DFT results

PtRu₂Sc₃ (P4/mmm) by r2SCAN meta-GGA → volume 16.8 Å³ per atom
Cd₃O₆Y₂ (R3m) by MACE-MPA-0 (machine-learned potential) → volume 16.5 Å³ per atom
CoTeI (P21/m) by r²SCAN+rVV10 → volume 26.1 Å³ per atom
CoNb₂Sb (P2₁/m) by HSE06 hybrid DFT (remark: doubtful) → volume 17.7 Å³ per atom